First-principles data

Task: estimate the PBEsol result for Nb2ZrTaW4Si4 [Amm2] (remark: without LO-TO splitting).
Answer: top zone-centre optical mode 461 cm^-1